Calculated properties

When an O atom (bonded to 3 Hf at 2.04 to 2.11 Å; 4.2 Å from the defect's centre; 1.6 Å into the amorphous HfO2 from the interface) at interstitial H (charge +1; 4.6 Å into the amorphous HfO2 from the interface) in a stack of amorphous HfO2 on amorphous SiO2 is calculated with r2SCAN ΔSCF on HSE06 geometries (remark: atoms' shifts narrowly missed their lab check; one small model of the interface), the O 1s core-level shift relative to the same atom in the defect-free structure is 0.18 eV.

When an O atom (in Cl3HfOZn; bonded to Zn and Hf) of the adsorbed product of the step Zn-O-H* + HfCl4 → Zn-O-HfCl3* + HCl (earlier: ZnMe2 binds at O-H and loses Me as CH4, then H2O replaces the grafted group's Me with OH, releasing CH4) on (101) surface of α-cristobalite SiO2 with a single-silanol density of 4.9 nm⁻² (surface concentration Γ = 0.61 nm⁻²) is calculated with PBEsol ΔSCF on r2SCAN+rVV10 geometries (remark: not checked against measurements; the product may have lower forms), the XPS chemical shift of O 1s vs. O bonded to 2 H in H2O(g) is -3.30 eV.

We ran LAK ΔSCF on r2SCAN geometries on an O atom (neighbours Zn at 1.85 Å (which has 4 O), In at 2.05 Å (4 O), In at 2.14 Å (6 O); 3.28 Å from the defect) at an O vacancy holding one H (charge +1; as H on metal; the missing O was bonded to 2 In and 1 Ga; nearest metals In at 2.0 Å, In at 2.4 Å, Ga at 2.4 Å, Ga at 3.2 Å and Zn at 3.5 Å) in amorphous mixed oxide of indium, gallium and zinc in the atomic proportions 3:1:2 (remark: not checked against measurements; a learned potential made the glass; without the cell's charged background, about 0.2 eV higher per unit of positive charge) and found that its O 1s core-level binding energy shift relative to the O average in the defect-free film is -0.46 eV.

We ran LAK ΔSCF on r2SCAN geometries on an O atom (neighbours Zn at 1.90 Å (which has 3 O), Zn at 1.90 Å (3 O), Zn at 1.95 Å (4 O); 2.81 Å from the defect) at an O vacancy holding one H (charge +1; as H on metal; the missing O was bonded to 1 In and 2 Zn; nearest metals In at 1.9 Å, Zn at 2.2 Å, Zn at 2.3 Å, Zn at 3.3 Å and In at 4.1 Å) in underdense amorphous InGaZnO4 of density 5.24 g/cm³ (remark: not checked against measurements; a learned potential made the glass; includes a lasting rearrangement of the glass; without the cell's charged background, about 0.2 eV higher per unit of positive charge) and found that its O 1s core-level binding energy shift relative to the O average in the defect-free film is -0.32 eV.

We ran r2SCAN ΔSCF on HSE06 geometries on the mean line of the regular O atoms inside the amorphous SiO2 on the channel's lower face in a stack of HfO2/SiO2/Si(001) (remark: one small model of the interface; includes this model's interface dipole) and found that its O 1s BE shift (vs. mean line inside the a-SiO2 on top of the channel) is 0.05 eV.

When an O atom (bonded to 2 Si at 1.59 Å with an angle of 174°; 3.2 Å from the defect's centre; 2.2 Å into the amorphous SiO2 from the interface) at a Si dangling bond (backed by three C) with added F (charge 0; 0.2 Å into the 4H-SiC from the interface) in a stack of SiO2 on (11-20) 4H-SiC is calculated with HSE06 ΔSCF (remark: atoms' shifts narrowly missed their lab check; one small model of the interface), the O 1s core-level shift relative to the same atom in the defect-free structure is -0.15 eV.

When an O atom (bonded to 3 Hf at 2.11 to 2.53 Å and 1 Ta at 2.23 Å; 2.2 Å into the monoclinic HfO2(001) from the electrode's outer plane) in a stack of monoclinic HfO2(001) film with TaN(001) top and bottom electrodes is calculated with r2SCAN ΔSCF (remark: atoms' shifts narrowly missed their lab check; one small model of the interface; the stack has a lower, rebuilt form; the shift's zero is unsure by a few tenths of an eV), the ΔBE(O 1s) vs. the mean in monoclinic HfO2(001) at 3–5.5 Å from the metal is 0.30 eV.

When an O atom (of a hydroxyl; neighbours In at 2.21 Å (which has 6 O), In at 2.32 Å (6 O), In at 2.34 Å (5 O); H at 0.993 Å; 0.99 Å from the defect) at interstitial H (charge +1; as a hydroxyl; nearest metals In at 2.5 Å, Ga at 2.7 Å, In at 2.7 Å, In at 2.9 Å and Ga at 2.9 Å) in amorphous mixed oxide of indium, gallium and zinc in the atomic proportions 2:1:2 is calculated with r2SCAN ΔSCF (remark: a learned potential made the glass; without the cell's charged background, about 0.2 eV higher per unit of positive charge), the O 1s core-level binding energy shift relative to the O average in the defect-free film is 1.55 eV.

We ran LAK ΔSCF on r2SCAN geometries on an O atom (neighbours Zn at 1.99 Å (which has 4 O), In at 2.12 Å (6 O), In at 2.16 Å (5 O), In at 2.34 Å (5 O); 2.47 Å from the defect) at interstitial H (charge -1; as H on metal; nearest metals In at 1.9 Å, In at 2.1 Å, In at 2.9 Å, In at 3.2 Å and In at 3.7 Å) in amorphous In-Ga-Zn oxide (In:Ga:Zn = 3:1:1) (remark: not checked against measurements; a learned potential made the glass; usually not the lowest form at this charge; includes a lasting rearrangement of the glass; without the cell's charged background, about 0.2 eV higher per unit of positive charge) and found that its O 1s core-level binding energy shift relative to the O average in the defect-free film is -0.55 eV.

When substitutional Zn on the Al site (Zn(Al)) in alpha-Al2O3 (charge -1, atom: O with 3 Al at 1.81 to 1.92 Å and 1 Zn at 2.19 Å, 2.2 Å from the defect) is calculated with HSE06 ΔSCF on r2SCAN geometries (remark: such values missed their lab check), the O 1s core-level binding energy shift from the defect-free crystal is -0.97 eV.

We ran LAK ΔSCF on r2SCAN geometries on a hydroxyl's O at interstitial H (charge -1; with two electrons trapped on metals) in Ga-Zn-O in the amorphous phase (Ga:Zn at. ratio 2:1) (remark: a learned potential made the glass; without the cell's charged background, about 0.2 eV higher per unit of positive charge; most sites include a lasting rearrangement of the glass; most sites are probably less stable than at charge +1) and found that its site-averaged O 1s CLS (6 sites, site BE minus mean O BE in the defect-free film) is 1.15 eV, its lowest of 6 site-resolved oxygen 1s binding-energy shifts, with the oxygen mean in the defect-free film taken as zero is 0.61 eV and its O 1s BE shift vs. the defect-free film's O mean (highest of 6 sites) is 1.65 eV.

We ran r2SCAN ΔSCF on the H–Al complex (H(i)–Al(Hf)) in ZrHfO4 (Pc) (polar orthorhombic phase, Hf and Zr in alternate (001) planes, charge 0, atom: O with 1 Hf at 2.04 Å and 2 Zr at 2.05 to 2.16 Å, 1.8 Å from the defect) (remark: such values missed their lab check) and found that its oxygen 1s core-electron binding energy minus its value at the same site in the defect-free lattice is -0.42 eV, its O 1s XPS chemical shift vs. the mean of all oxygen sites in the defect-free crystal is -0.20 eV, its initial-state contribution to the O 1s core-level shift relative to the same site in the perfect crystal is -0.42 eV and its final-state contribution to the O 1s core-level shift relative to the same site in the perfect crystal is 0.00 eV.

When an O atom (in C4H9O; bonded to C, and to Si of the surface) of reacted butanal (turned into C4H9O (with H from the slab, on Si)) on Si0.5Ge0.5(100)-(2×1), with one H on each dimer atom (coverage 0.82 per nm²) is calculated with HSE06 ΔSCF on r2SCAN+rVV10 geometries (remark: not checked against measurements; one random arrangement of the alloy; other products may be lower), the core-level O 1s binding-energy shift (relative to O bonded to C in gaseous butanal) is -2.07 eV.

When B on Si's site next to interstitial O in 4H-SiC (P63mc) (4H polytype, charge -1, on the Si site with 4 C at 1.89 to 1.90 Å, atom: O with 1 C at 1.42 Å and 1 B at 1.43 Å, part of the defect) is calculated with HSE06 ΔSCF on r2SCAN geometries (remark: such values missed their lab check), the O 1s binding energy minus that of oxygen substituting for carbon in charge state +2 is -3.07 eV.

When an O atom (neighbours Zn at 1.91 Å (which has 4 O), In at 2.06 Å (5 O), In at 2.20 Å (6 O), Zn at 2.26 Å (5 O)) in amorphous In-Ga-Zn oxide (In:Ga:Zn = 5:1:6) (defect-free, quenched sample 2) is calculated with LAK ΔSCF on r2SCAN geometries (remark: not checked against measurements; a learned potential made the glass), the O 1s core-level binding energy shift relative to the O average in the defect-free film is -0.31 eV.

When substitutional Bi on the Ga site (Bi(Ga)) in monoclinic Ga2O3 (charge 0, on the Ga site with 6 O at 1.94 to 2.07 Å, atom: O with 3 Ga at 1.86 to 1.99 Å, 3.1 Å from the defect) is calculated with HSE06 ΔSCF on r2SCAN geometries (remark: such values missed their lab check), the oxygen 1s core-electron binding energy minus its value at the same site in the defect-free lattice is 0.27 eV and the O 1s XPS chemical shift vs. the mean of all oxygen sites in the defect-free crystal is 0.40 eV.

We ran PBEsol ΔSCF on r2SCAN geometries on the H–Y complex (H(i)–Y(Hf)) in baddeleyite-type HfO2 (charge 0, atom: O with 1 H at 0.98 Å, 2 Hf at 2.14 to 2.24 Å, 1 Y at 2.27 Å and 1 O at 2.57 Å, 1.0 Å from the defect) (remark: such values missed their lab check) and found that its oxygen 1s core-electron binding energy minus its value at the same site in the defect-free lattice is 1.95 eV and its O 1s XPS chemical shift vs. the mean of all oxygen sites in the defect-free crystal is 1.72 eV.

When an O atom (of a hydroxyl; neighbours Zn at 1.99 Å (which has 5 O), Zn at 2.01 Å (4 O); H at 0.969 Å; 0.97 Å from the defect) at interstitial H (charge -1; as a hydroxyl; nearest metals Zn at 2.4 Å, Zn at 2.5 Å, Zn at 2.8 Å, In at 2.9 Å and Ga at 2.9 Å) in amorphous mixed oxide of indium, gallium and zinc in the atomic proportions 1:3:2 is calculated with r2SCAN ΔSCF (remark: a learned potential made the glass; metals trap two of the electrons, and in HSE06 such forms are almost never as stable as charge +1; without the cell's charged background, about 0.2 eV higher per unit of positive charge), the O 1s core-level binding energy shift relative to the O average in the defect-free film is 0.85 eV.

We ran r2SCAN ΔSCF on substitutional Sb on the Si site (Sb(Si)) in sinoite (Si2N2O) (charge +1, atom: O with 1 Si at 1.66 Å and 1 Sb at 1.87 Å, 1.9 Å from the defect) (remark: such values missed their lab check) and found that its O 1s core-level binding energy shift from the defect-free crystal is 0.89 eV, its initial-state O 1s binding-energy shift with respect to the pristine crystal is 1.56 eV and its screening contribution to the O 1s binding-energy shift with respect to the pristine crystal is -0.67 eV.

When an O atom (neighbours Ga at 1.82 Å (which has 4 O), Ga at 1.85 Å (4 O), Zn at 2.05 Å (5 O)) in Ga-Zn-O in the amorphous phase (Ga:Zn at. ratio 5:1) (no defects, quench #2) is calculated with HSE06 ΔSCF on r2SCAN geometries (remark: not checked against measurements; a learned potential made the glass), the O 1s core-level binding energy shift relative to the O average in the defect-free film is -0.10 eV.

We ran HSE06 ΔSCF on r2SCAN geometries on an O atom (neighbours Ga at 1.81 Å (which has 4 O), Zn at 1.91 Å (4 O), Zn at 1.93 Å (4 O); 3.76 Å from the defect) at an O vacancy (charge 0; the missing O was bonded to 2 Ga and 1 Zn; nearest metals Ga at 1.6 Å, Ga at 1.6 Å, Zn at 2.9 Å, Zn at 3.4 Å and Zn at 3.4 Å) in amorphous Ga-Zn oxide (Ga:Zn = 1:2) (remark: not checked against measurements; a learned potential made the glass; includes a lasting rearrangement of the glass) and found that its O 1s core-level binding energy shift relative to the O average in the defect-free film is 0.11 eV.

When substitutional Si on the La site (Si(La)) in hexagonal La2O3 (charge -1, atom: O with 1 Si at 1.73 Å and 3 La at 2.51 to 2.75 Å, 1.7 Å from the defect) is calculated with r2SCAN ΔSCF (remark: such values missed their lab check), the oxygen 1s core-electron binding energy minus its value at the same site in the defect-free lattice is 0.60 eV, the O 1s XPS chemical shift vs. the mean of all oxygen sites in the defect-free crystal is 0.73 eV, the initial-state contribution to the O 1s core-level shift relative to the same site in the perfect crystal is 0.38 eV and the final-state contribution to the O 1s core-level shift relative to the same site in the perfect crystal is 0.22 eV.

We ran r2SCAN ΔSCF on HSE06 geometries on the mean line of the regular O atoms inside the amorphous Al2O3 in a stack of amorphous Al2O3 with an orthorhombic Hf0.5Zr0.5O2(100) overlayer (remark: one small model of the interface; the alloy is an ordered stand-in; includes this model's interface dipole) and found that its O 1s binding energy shift with respect to the average peak position within the orthorhombic Hf0.5Zr0.5O2 is 0.95 eV.

We ran r2SCAN ΔSCF on HSE06 geometries on an O atom (bonded to 3 Al at 1.77 to 1.84 Å; 3.3 Å into the amorphous Al2O3 from the interface at the N face (000-1) of GaN) in a stack of Al2O3/GaN(0001) interface (remark: atoms' shifts narrowly missed their lab check; one small model of the interface; the glass has partly ordered) and found that its O 1s CLS vs. mean BE inside a-Al2O3 is -0.38 eV.